MnFe4 (Fmmm) by PBEsol -> density of states within about 0.2 eV of the Fermi energy 1.043 states/eV per atom, spin polarization near the Fermi level 42.91 %, maximum atom-resolved spin moment 2.165 μ_B
hexagonal Mo1 N2 Ta1 (P-6m2, no. 187) by PBE -> density of states within about 0.2 eV of the Fermi energy 0.469 states/eV per atom, average Fermi velocity 4.646 10⁵ m/s
tetragonal P1 Pt1 Si1 Ti1 (P4/nmm, no. 129) by PBEsol -> density of states within about 0.2 eV of the Fermi energy 0.473 states/eV per atom
rhombohedral Fe2 Pt3 (R-3m, no. 166), under biaxial strain of -1% in the (0001) plane by optB88-vdW -> density of states within about 0.2 eV of the Fermi energy 1.146 states/eV per atom, spin polarization near the Fermi level -31.96 %, maximum atom-resolved spin moment 2.784 μ_B
orthorhombic ordered W0.5Mo0.5 (Cmme, no. 67), under biaxial strain of +0.8% in the (001) plane by PBE -> density of states within about 0.2 eV of the Fermi energy 0.552 states/eV per atom
orthorhombic Hf1 N1 Ti1 (Cmmm, no. 65), uniaxially strained by -1.5% along [100] by LDA -> density of states within about 0.2 eV of the Fermi energy 0.471 states/eV per atom
trigonal ordered W0.5Mo0.5N (P3m1, no. 156), applied [11-20]–[1-100] shear of +1.8% by PBE -> density of states within about 0.2 eV of the Fermi energy 0.351 states/eV per atom, E_strain 2.211 meV per atom, shearing stress 3.851 GPa
TaP (P-6m2) by optB88-vdW -> density of states within about 0.2 eV of the Fermi energy 0.155 states/eV per atom, average Fermi velocity 4.025 10⁵ m/s
trigonal Ga1 Ge2 Sb1 Te5 (P3m1, no. 156), under biaxial strain of +2.4% in the (0001) plane by LDA (remark: doubtful: the k-mesh, or the interpolation on it, may be too coarse) -> density of states within about 0.2 eV of the Fermi energy 0.235 states/eV per atom
rhombohedral ordered NiGe0.25Si0.75 (R3, no. 146), under biaxial strain of -3% in the (10-10) plane by r²SCAN+rVV10 -> density of states within about 0.2 eV of the Fermi energy 0.342 states/eV per atom
trigonal Pt1 Ru2 (P-3m1, no. 164), using the Ru2Co cell parameters by PW91 -> density of states within about 0.2 eV of the Fermi energy 0.914 states/eV per atom, average Fermi velocity 5.699 10⁵ m/s
Fe4CoNi3 (I4/mmm) by r2SCAN -> density of states within about 0.2 eV of the Fermi energy 0.705 states/eV per atom, spin polarization near the Fermi level -63.71 %, maximum atom-resolved spin moment 2.812 μ_B
PbSiCSn (Pmm2), on the lattice of GeSiCSn by PBEsol -> density of states within about 0.2 eV of the Fermi energy 0.256 states/eV per atom, average Fermi velocity 8.586 10⁵ m/s
YGa2 (P6/mmm) by vdW-DF-cx -> density of states within about 0.2 eV of the Fermi energy 0.412 states/eV per atom, average Fermi velocity 6.373 10⁵ m/s
VW3 (Cmmm), +0.5% biaxial strain in the (001) plane by PBE -> density of states within about 0.2 eV of the Fermi energy 0.493 states/eV per atom, E_strain 1.247 meV per atom, mean in-plane stress σ∥ (positive = tensile) 2.376 GPa
B2 ZrPd (Pm-3m, no. 221) by PBEsol -> density of states within about 0.2 eV of the Fermi energy 1.137 states/eV per atom, average Fermi velocity 5.004 10⁵ m/s